Computed values

SnAs$_{3}$ (Pmm2) by vdW-DF3-opt2 (remark: doubtful) => average electron speed at the Fermi level 5.581 10⁵ m/s